Computed values

A V_Sb-Be_Ga pair in cubic gallium antimonide (charge 0, Cs symmetry, local vibrational mode: the 3rd highest of 3) was studied in DFT (r2SCAN), where its harmonic wavenumber equals 260 1/cm and its harmonic vibrational frequency (64-site supercell, single k-point) equals 264 1/cm.

Within optB88-vdW//rev-vdW-DF2, the reaction Hf(CH3)2Cp2* → Hf(CH2)(CH3)Cp2* + H* on Si-terminated HfSi(210) (axes b < c < a) (remark: this method puts whole depositions too far uphill) is found to have a ΔE of reaction with adsorbates at infinite separation of -0.26 eV.

a single Ru adatom on monolayer WSe2 under 3% of biaxial tension was studied in r2SCAN+rVV10 in VASP (remark: this method missed its lab check on barriers), where its hopping barrier along the easiest diffusion direction equals 1.042 eV.

crystalline InGaZnO4 (R3m) at a substitutional Te doping level of 1.4×10²¹/cm³ (Ga-site fraction 11.1%) (ordered uncharged dopants of point symmetry m, crystal with separate gallium and zinc layers, r2SCAN-optimized lattice of the undoped material, spin-orbit effects ignored) was studied in TASK on r2SCAN geometries (remark: not checked against measurements; another form is close in energy, and other methods may prefer it), where its zone-folding-corrected conduction-band group velocity relative to the undoped band's, at the Fermi level that one electron per dopant would give equals 0.95, its spectral weight of the unfolded conduction band at the level corresponding to one electron per dopant equals 80 %, its contribution of tellurium orbitals to the conduction band at the hypothetical Fermi surface for one electron per dopant equals 3.9 % and its projection of the pristine host conduction band onto the atom the dopant replaces, at the Fermi energy assuming one electron per dopant equals 2.1 %.

Within hybrid DFT (HSE06), a N_B-N_B pair in h-boron nitride (at the measured lattice, charge -1, spin 1/2, about C1 symmetry, nucleus: N with 2 B at 1.42 to 1.44 Å and 1 N at 1.46 Å, 4.13 Å from the atom with the most spin) (remark: a lower, rearranged state exists) is found to have a ¹⁴N isotropic hyperfine coupling constant of 8.67 MHz, a ¹⁴N anisotropic hyperfine constant b (A∥ = a + 2b) of 0.75 MHz, a ¹⁴N quadrupole coupling constant e²qQ/h of 4.23 MHz, an asymmetry parameter η of 0.35, a site spin magnetisation (Voronoi-cell integration) of 0.014 electrons and a s contribution to the site's PAW-sphere spin magnetisation of 0.003 electrons.

gaseous TaF4(NH2) (name: amidotetrafluorotantalum) was studied in G0W0@ωB97X-D3(BJ)//ωB97X-D3(BJ) (remark: not checked against measurements), where its binding energy of occupied level 1, counted from the highest, with levels of like energy grouped equals 11.5 eV, its binding energy of occupied level 2, counted from the highest, with levels of like energy grouped equals 14.6 eV, its binding energy of occupied level 3, counted from the highest, with levels of like energy grouped equals 14.9 eV, its binding energy of occupied level 4, counted from the highest, with levels of like energy grouped equals 15.2 eV, its binding energy of occupied level 5, counted from the highest, with levels of like energy grouped equals 15.5 eV and its binding energy of occupied level 6, counted from the highest, with levels of like energy grouped equals 15.6 eV.

a single Ta adatom on monolayer 1T-HfS2 was studied in HSE06+D3(BJ)//r2SCAN+rVV10 (remark: the same calculation in r2SCAN+rVV10 missed its lab check on metal adatoms), where its Eb of the adatom relative to the free atom (negative = bound) equals -5.201 eV.

the aqueous cleavage of the Si-O bond of Si(OSiH3)2(SiH3)-OSiH3 (a cluster model of silicon's native oxide) by H3PO4 (3 further explicit waters, etchant at 1 mol/L, associative path) was studied in PBE0-D3(BJ)/SMD//B3LYP-D4 (remark: this method missed its lab check), where its activation free energy at 25 °C (largest rise from the reactants or any earlier minimum) equals 75.3 kJ mol⁻¹ and its log10 of the pseudo-first-order Eyring rate constant per bond in s⁻¹ at 25 °C and 1 mol/L etchant equals -0.4.